| formula | symmetry | system | functional | ΔE vs. competing-phase mixture (PBEsol) [meV/atom] |
|---|---|---|---|---|
| K2Ni12As7 | #174 | compare: mixture | PBEsol against the same mixture | 65 |
| ScAgSn2 | #123 | compare: mixture | PBEsol against the same mixture relaxed again | -8 |
| Zr2CuSb3 | #115 | compare: mixture | PBEsol against the same mixture relaxed again | 65 |
| Fe2Co3Ge | #164 | compare: mixture | PBEsol against the same mixture relaxed again | -3 |
| SrCoGe3 | I4mm | compare: mixture | PBEsol against the same mixture relaxed again | -37 |